Within r2SCAN meta-GGA, a C–Li defect pair (C_O–Li_Ga) in beta-gallium oxide (charge +2, at a 6-fold site of Ga, 3-fold site of O and a 4-fold site of O, C1 symmetry, atom: the defect's C, with 2 O, 1 Ga and 1 Li as neighbours) (remark: the structure may be metastable in r2SCAN) is found to have a highest local vibrational mode (LVM) frequency with only this atom allowed to move of 1129 1/cm, an Einstein wavenumber along the intermediate principal axis (all other atoms fixed) of 1037 1/cm and an Einstein wavenumber along the softest principal axis (all other atoms fixed) of 501 1/cm.

Ar at the Mo(001)/TiN(001) coincidence interface (one solute per 0.79 nm² of interface, lattice-matched at 8:9 surface cells with a 45° twist, mismatch strain of -0.7% and -0.7% taken up by TiN) was studied in RPBE (remark: not checked against measurements; an idealized interface, with no sites tried inside the TiN), where its solute binding energy at the most stable site relative to a substitutional site in bulk Mo, negative if bound equals -3.69 eV.

Within HSE06-D3(BJ)//r2SCAN+rVV10, the ligand transfer F* + Zn(CH3)2 → CH3* + ZnF(CH3), which hands CH3 to a top Al atom (originally bonded to 2 O and 2 F) on amorphous Al2O3 with 7.2 F per nm² (1.11 nm² cell) (remark: r2SCAN+rVV10 missed its lab check on barriers; one patch of a glass that a learned potential made; the surface is metastable, as it has a lower form) is found to have an activation barrier relative to the adsorbed state of 0.51 eV, an energy of the transition state relative to the isolated reactants of -0.12 eV and a transition-state energy relative to the adsorbed products of 0.94 eV.

the reaction Al(CH3CH(CH2)CH3)2* + Ti(N(CH3)2)2Cl2* → Al(CH3CH(CH2)CH3)2Cl* + Ti(N(CH3)2)2Cl* on Al-terminated Al3Ti(110) was studied in harmonic transition-state theory on RPBE//rev-vdW-DF2 (remark: close to its periodic image, so may depend on the cell's size; only an estimate, as no saddle converged), where its log10 of the forward rate constant in s⁻¹ at 200 °C, per site at unit coverages equals 3.3, its log10 of the forward rate constant in s⁻¹ at 300 °C, per site at unit coverages equals 5.0, its log10 of the forward rate constant in s⁻¹ at 400 °C, per site at unit coverages equals 6.1 and its log10 of the reverse rate coefficient in s⁻¹ per surface site at 300 °C, for unit coverages of the reacting species equals 4.1.